{"compound": "P42/nmc-phase HfO₂ with 3.12% O-site vacancies left uncompensated", "system": "coherent with the polar phase's (111) plane at 0% biaxial strain, in its own energetically preferred orientation, Hf₃₂O₆₂ simulation cell", "method": "LDA", "remark": "not checked against measurements", "shortest axis of the pseudocubic unit cell [Å]": 4.995, "intermediate edge length of the pseudocubic cell [Å]": 4.995, "longest pseudocubic axis [Å]": 5.106}
{"compound": "P21/c monoclinic phase of HfO₂ with Ce dopants occupying 6.25% of cation sites", "system": "polar-phase (111) in-plane lattice, ε∥ = +3%, this phase in its lowest-energy epitaxial orientation, single quasirandom Hf₃₀Ce₂O₆₄ supercell", "method": "r²SCAN", "remark": "not checked against measurements", "shortest axis of the pseudocubic unit cell [Å]": 5.004, "intermediate edge length of the pseudocubic cell [Å]": 5.170, "longest pseudocubic axis [Å]": 5.353}
{"compound": "P21/c HfO₂ containing clusters of neighboring substitutional Ce atoms at an overall cation fraction of 12.5%", "system": "Hf₂₈Ce₄O₆₄ supercell, cell shape and volume relaxed to zero stress", "method": "HSE06", "remark": "not checked against measurements", "shortest axis of the pseudocubic unit cell [Å]": 5.186, "intermediate edge length of the pseudocubic cell [Å]": 5.204, "longest pseudocubic axis [Å]": 5.363}
{"compound": "orthorhombic Pbca (antipolar) ZrO₂ doped with La at a 6.25% cation-site fraction and O-deficient through 1.56% compensating and 1.56% uncompensated O-site vacancies", "system": "fully relaxed, single Zr₃₀La₂O₆₂ SQS", "method": "r²SCAN", "remark": "not checked against measurements", "shortest axis of the pseudocubic unit cell [Å]": 5.067, "intermediate edge length of the pseudocubic cell [Å]": 5.138, "longest pseudocubic axis [Å]": 5.295}